Calculated properties

At the AM05 level, a barium metastannate(11-20) slab (R-3, No. 148) (11.4 Å thick) (remark: doubtful: it includes the strain energy of another functional's geometry) shows a surface energy γ of 0.67 J m⁻². At the SevenNet-l3i5 (machine-learned potential) level, a ScHfTi2Sb2(100) slab (I4mm, No. 107) (5.9 Å thick) shows a surface energy γ of 1.23 J m⁻². At the MACE-MPA-0 (machine-learned potential) level, a BeHgZn2S4(11-20) slab (R3m, No. 160) (5.6 Å thick) shows a surface energy γ of 0.29 J m⁻². At the MACE-MPA-0 (machine-learned potential) level, the (110) surface of BeGeAs2 (I-42d) (15.3 Å film) shows a surface energy γ of 0.69 J m⁻². At the r2SCAN+D3(BJ)-ATM level, a Pt3Pd2Zn4(11-20) slab (P-3m1, No. 164) (8.5 Å thick) shows a surface energy γ of 1.68 J m⁻². At the HISS level, the (100) surface of Sr2Cu3O5 (Cmmm) (7.8 Å film) (remark: doubtful: it includes the strain energy of another functional's geometry) shows a surface energy γ of 0.89 J m⁻². According to r2SCAN+SOC, the (110) surface of HfZr4Zn (P4/mmm) (8.9 Å film) (remark: doubtful: it includes the strain energy of another functional's geometry) has a surface energy γ of 1.64 J m⁻². According to hybrid DFT (HSE06), a strontium metatantalate(010) slab (C2/m, No. 12) (7.7 Å thick) has a surface energy γ of 0.88 J m⁻². According to hybrid DFT (HSE06), a CsAuSe2S(001) slab (C2/c, No. 15) (10.6 Å thick) has a surface energy γ of 0.06 J m⁻². At the WC level, the (11-20) surface of BaPdCuGa (R3m) (8.7 Å film) (remark: doubtful: it includes the strain energy of another functional's geometry) shows a surface energy γ of 0.90 J m⁻². According to DFT (r2SCAN), the (11-20) surface of ScPo (P63/mmc) (8.0 Å film) has a surface energy γ of 0.40 J m⁻². According to PET-OMAD-S (machine-learned potential), an YGa6(101) slab (P4/nbm, No. 125) (11.6 Å thick) has a surface energy γ of 0.88 J m⁻². According to DFT (r2SCAN), a MnNi5(010) slab (Cmmm, No. 65) (15.7 Å thick) (remark: doubtful) has a surface energy γ of 2.53 J m⁻². At the DFT (PBEsol) level, a Hf3NbN4(11-20) slab (R-3m, No. 166) (4.7 Å thick) shows a surface energy γ of 2.91 J m⁻². According to EAM (force field), an Au6Ag5Cu(001) slab (Immm, No. 71) (18.2 Å thick) has a surface energy γ of 1.02 J m⁻². At the DFT (PBEsol) level, a K2HgSnSe4(001) slab (I-42m, No. 121) (10.4 Å thick) shows a surface energy γ of 0.61 J m⁻².